Computed values

ordered Hf₀.₅Zr₀.₅Au₄ in No. 83 by PET-OMat-S (machine-learned potential) → lowest ω_opt(Γ) (< 0 if imaginary) 52.28 cm-1
PdHf₃ in No. 123 by DFT (r2SCAN) → lowest ω_opt(Γ) (< 0 if imaginary) 90.62 cm-1, phonon-limited basal-plane resistivity at 300 K 44.31 μΩ-cm, ρph(300 K) along c 45.87 μΩ-cm, electron-phonon coupling strength λ 0.603, electronic mean free path at T = 300 K 3.264 nm
rock-salt gallium mononitride in No. 225, (110) plane strained biaxially by +1.5% by DFT (r2SCAN) → lowest ω_opt(Γ) (< 0 if imaginary) 168.6 cm-1
InAgPtSc in No. 216 by HSE12 → lowest ω_opt(Γ) (< 0 if imaginary) 71.33 cm-1
ZnCu₂Au in No. 119 by DFT (r2SCAN) (remark: doubtful: differences from other cells or methods may come from unequal k-meshes, smearings or other settings) → lowest ω_opt(Γ) (< 0 if imaginary) 92.83 cm-1
Cd₄Sr in No. 139, lattice parameters set to SrIn₄ values by DFT (r2SCAN) → lowest ω_opt(Γ) (< 0 if imaginary) 26.84 cm-1
SnAl₄ in No. 87 by DFT (r2SCAN) → lowest ω_opt(Γ) (< 0 if imaginary) 121.9 cm-1
beryllium telluride (BeTe) in No. 164 by r2SCAN+D3(BJ) → lowest ω_opt(Γ) (< 0 if imaginary) 44.28 cm-1, mean phonon thermal conductivity κph at a temperature of 300 K 21.08 W m-1 K-1, κ_lat ⊥ c at 300 K 30.58 W m-1 K-1, isotopically pure lattice thermal conductivity κ_pure at 300 K, averaged over x, y and z 23.02 W m-1 K-1
ZnLiNaSe₂ in No. 156 by DFT (PBEsol) → lowest ω_opt(Γ) (< 0 if imaginary) 72.82 cm-1
SnGe4C in P3m1 by DFT (PBEsol) → lowest ω_opt(Γ) (< 0 if imaginary) 43.46 cm-1
Cu2SnTe3 in Imm2, at 1.5 GPa by PET-OMat-S (machine-learned potential) → lowest ω_opt(Γ) (< 0 if imaginary) 40.56 cm-1
Gd2AsO2 in I4/mmm by DFT (r2SCAN) → lowest ω_opt(Γ) (< 0 if imaginary) 68.57 cm-1
NaZnCl3 in R-3 by MACE-MPA-0 (machine-learned potential) → lowest ω_opt(Γ) (< 0 if imaginary) 53.32 cm-1
Mo₈W₂NbTa in No. 2 by DFT (PBEsol) → lowest ω_opt(Γ) (< 0 if imaginary) 127.0 cm-1
IrGe₂ in No. 58 by HSE12s → lowest ω_opt(Γ) (< 0 if imaginary) 68.16 cm-1
CdZrNi2 in P4/mmm by DFT (PBEsol) → lowest ω_opt(Γ) (< 0 if imaginary) 104.5 cm-1, phonon-limited basal-plane resistivity at 300 K 27.51 μΩ-cm, ρph(300 K) along c 32.77 μΩ-cm, electron-phonon coupling strength λ 0.621, electronic mean free path at T = 300 K 4.101 nm
In2O3 in P63/mmc, at 6 GPa by SevenNet-l3i5 (machine-learned potential) → lowest ω_opt(Γ) (< 0 if imaginary) 65.65 cm-1
K4TlF5 in I4 by DFT (r2SCAN) → lowest ω_opt(Γ) (< 0 if imaginary) -32.12 cm-1, static refractive index n(0) averaged over directions 1.522, birefringence n∥ − n⊥ relative to the optic axis 0.030
ZnZrGe₂ in No. 129 by SevenNet-l3i5 (machine-learned potential) → lowest ω_opt(Γ) (< 0 if imaginary) 60.62 cm-1
FeLa₂NaO₆ in No. 148 by hybrid DFT (HSE06) → lowest ω_opt(Γ) (< 0 if imaginary) 84.96 cm-1
CuAgBa₂Te₂F₂ in No. 115 by r2SCAN+D3(BJ)-ATM → lowest ω_opt(Γ) (< 0 if imaginary) 10.28 cm-1, one-third of the trace of the high-frequency dielectric tensor 5.920, static refractive index n(0) averaged over directions 2.433
W₂NbC in No. 63 by hybrid DFT (HSE06) → lowest ω_opt(Γ) (< 0 if imaginary) 33.22 cm-1
Li3PSe4 in P-43m by DFT (PBEsol) → lowest ω_opt(Γ) (< 0 if imaginary) 50.22 cm-1, one-third of the trace of the high-frequency dielectric tensor 3.210, static refractive index n(0) averaged over directions 1.792, birefringence n∥ − n⊥ relative to the optic axis 0.000
wurtzite boron monophosphide by WC → lowest ω_opt(Γ) (< 0 if imaginary) 207.2 cm-1
ScZrLa₂Ge₂ in No. 71, P = 8 GPa by PET-OMAD-S (machine-learned potential) → lowest ω_opt(Γ) (< 0 if imaginary) 79.04 cm-1
GaInFeMn in No. 47 by hybrid DFT (HSE06) → lowest ω_opt(Γ) (< 0 if imaginary) 96.01 cm-1
AlGa₂ScN₄ in No. 156 by PET-OMat-S (machine-learned potential) → lowest ω_opt(Γ) (< 0 if imaginary) 90.77 cm-1
PbAg₂SrGe in No. 44, lattice parameters set to SrAg₂GaGe values by DFT (r2SCAN) → lowest ω_opt(Γ) (< 0 if imaginary) 50.24 cm-1
wolfram (W) in No. 223, +0.5% uniaxial deformation along [110] by hybrid DFT (HSE06) → lowest ω_opt(Γ) (< 0 if imaginary) 98.92 cm-1
AlAuTe₂ in No. 166 by DFT (r2SCAN) → lowest ω_opt(Γ) (< 0 if imaginary) 48.41 cm-1, one-third of the trace of the high-frequency dielectric tensor 8.991, static refractive index n(0) averaged over directions 2.998
BiCu₄Pd in No. 216 by DFT (PBEsol) → lowest ω_opt(Γ) (< 0 if imaginary) 67.56 cm-1
Ni₅GeAs in No. 123 by SevenNet-l3i5 (machine-learned potential) → lowest ω_opt(Γ) (< 0 if imaginary) 115.6 cm-1